Simulation summary

Q: What does PBE+D3(BJ) give for a sheet of MoReS4 in C2/m (1 layer)?
A: The mean density of states in a window of roughly ±0.2 eV centred on EF is 0.510 states/eV per atom.

Q: What does PBE0@PBE give for the (010) surface of HfZrO4 in P21/m (7.2 Å film)?
A: The theoretical minimum vertical band gap is 6.370 eV.

Task: estimate the LDA result for Cd2AsI in P3m1 (remark: doubtful).
Answer: second-order elastic constant C44 2.99 GPa and Hill-averaged Poisson ratio 0.404

Q: What does GGA-PBE give for an orthorhombic WRuO4(010) slab in Cmmm (thickness t = 10.2 Å) (remark: doubtful: it includes the strain energy of another functional's geometry)?
A: The surface formation energy is 1.00 J m⁻².

Q: What does GGA-PBE give for cubic Al3BN4 in P-43m?
A: The atomic volume is 9.4 Å³/atom.

Task: estimate the LDA result for the (110) surface of Ga2PSb in Pmn21 (10.7 Å film) (remark: doubtful: it includes the strain energy of another functional's geometry).
Answer: surface formation energy 0.59 J m⁻²

Task: estimate the SevenNet-l3i5 (machine-learned potential) result for tetragonal BaPbHf2O6 in I4mm.
Answer: atomic volume 14.7 Å³/atom

Task: estimate the HSE03 result for neutral interstitial oxygen (O_i) in orthorhombic Pb2TiHfO6 in Pmm2 (supercell of 30 atoms).
Answer: theoretical largest spacing between adjacent energy levels near the Fermi level 2.184 eV and theoretical E_gap (HOMO-LUMO) 2.184 eV

Q: What does GGA-PBEsol give for selenium-site bromine (BrSe) (3-fold site) in triclinic Ir3Te4Se4 in P-1 (1 out of 12)?
A: The lattice parameter along the a axis is 6.114 Å, the lattice parameter b is 6.172 Å, the lattice parameter c is 6.249 Å, the ⟨d⟩ from the doped site to its 3 NNs is 2.758 Å and the relative change in volume per atom is 0.355 %.

Q: What does r²SCAN+rVV10 give for an orthorhombic WMoGeSi3(010) slab in Amm2 (thickness t = 4.6 Å)?
A: The work function is 4.50 eV.

Task: estimate the MACE-MPA-0 (machine-learned potential) result for CsCl-type TiZn.
Answer: atomic volume 15.5 Å³/atom

Task: estimate the GGA-PBE result for tetragonal Pb4C3Ge in P-4m2 (remark: doubtful).
Answer: mean density of states in a window of roughly ±0.4 eV centred on EF 0.200 states/eV per atom